r2SCAN meta-GGA run on (11-20) trigonal ZrHfAsP surface (P-3m1), 3.7 Å film finished: work function = 4.7 eV
DFT (PBEsol) run on Nb5Cr4Al (P4/mmm), (101) surface, 12.2 Å film finished: work function = 4.0 eV
OFR2 run on (100) tetragonal CuYbAs2 surface (P4/nmm), 9.7 Å film finished: work function = 4.2 eV
DFT-LDA run on (110) tetragonal Al3CuRu surface (I4mm), 8.8 Å film finished: work function = 4.7 eV
DFT (PBEsol) run on (010) monoclinic PtRh3Mn surface (P21/m), 3.8 Å film (remark: not the ground state) finished: work function = 5.1 eV
r2SCAN meta-GGA run on (110) tetragonal Zn3Hf5 surface (P4/mmm), 11.3 Å film finished: work function = 4.3 eV
r2SCAN meta-GGA run on BaCaPt2Ga2 (P-3m1), (11-20) surface, 6.6 Å film finished: work function = 3.0 eV
r2SCAN meta-GGA run on (110) half-Heusler BiNiSc surface, 10.9 Å film finished: work function = 3.8 eV
HSE06 hybrid DFT run on Ir3InAl2 (P4/mmm), (110) surface, 10.5 Å film finished: work function = 4.9 eV
DFT (PBEsol) run on (101) tetragonal InAu2 surface (I4/mcm), 9.1 Å film finished: work function = 4.6 eV
HSE06 hybrid DFT run on (11-20) trigonal CrMoWC3 surface (P3m1), 8.5 Å film finished: work function = 4.4 eV
DFT-LDA run on (11-20) trigonal Ni2YMgSi2 surface (P-3m1), 6.0 Å film finished: work function = 4.3 eV